With HSE06-D3(BJ)//r2SCAN+rVV10, we obtain for the reaction Al(NH2)2* + F* + NH3(g) → Al(NH2)3* + HF(g) at the added Al atom (originally bonded to 5 F) on α-AlF3(01-12) plus one AlF3 unit (surface area of 1.92 nm² per cell) (remark: not checked against measurements) a reaction energy of the ligand's uptake of 0.53 eV.